First-principles data

When CrAs (P63/mmc) is calculated with DFT-r2SCAN, the d ln μ/d ln V of the magnetic moment μ is 0.79 and the modulus of hydrostatic compression is 103 GPa.